Simulation summary

formula	system	theory	remark	result
cyclo[CCCH2CH2CHCCH2CH]* → CCH2CH2CHCCH2CHC* on Ir(211)	-	r2SCAN+rVV10//rev-vdW-DF2	the same calculation in rev-vdW-DF2 missed its lab check	activation barrier relative to the adsorbed reactant 0.89 eV
Sb_Si in PtSi(011) (Si-terminated, top-plane site)	unit cell with b < a < c	BEEF-vdW on rescaled rev-vdW-DF2 geometries	the same calculation in rev-vdW-DF2 missed its lab check on pure metals	ΔE_sub (Sb from SbH3(g) − 3/2 H2(g), Si to Si(s)) -1.98 eV; solute segregation energy (zero at the corresponding site 5.1 Å deep, negative where this site is more stable) -2.12 eV
Mo((CH3)3CN)2(N(CH3)2)2(NH3) adsorbed on Mo/N-terminated β-Mo2N(001)	-	rev-vdW-DF2	the program warned about an electronic state	shortest adsorbate-surface Mo-Mo bond length 2.79 angstrom; minimum adsorbate–surface N–Mo distance 2.05 angstrom; minimum adsorbate–surface H–Mo distance 2.14 angstrom; longest intra-adsorbate C-C bond length 1.55 angstrom; length of the longest Mo-N bond within the adsorbed species 2.27 angstrom; length of the longest C-N bond within the adsorbed species 1.49 angstrom
first intermediate in the aqueous cleavage of the Si-Ge bond of Si(GeH3)(OH)2-GeH3 (a cluster model of SiGe) by HF with acetic acid	3 further explicit waters, etchant at 1 mol/L, its parts already together, associative path; at this point: adduct	ωB97M-V/SMD//B3LYP-D4	-	Wiberg bond index of the Si–Ge bond to the leaving group 0.90; charge of the central Si in Knizia's intrinsic atomic orbital scheme 1.18 e; leaving Ge atom charge (IAO) 0.15 e; Si-F Wiberg bond order (new bond) 0.33